Co2Si-type dinickel germanide | PBE | mean atomic volume: 12 Å3/atom
GdRh5 (P6/mmm), on the lattice of GdCo5 | PBE+U | electronic DOS in a window of about ±0.2 eV centered on the Fermi energy: 0.864 states/eV per atom | spin polarization P close to the Fermi level: 1.66 %
Cu2SbBr (P3m1), on the lattice of Cu2AsBr | optB88-vdW | electronic DOS in a window of about ±0.4 eV centered on the Fermi energy: 0.348 states/eV per atom
GaAlN2 (Cm, no. 8) | PBEsol | theoretical Eg (direct): 2.893 eV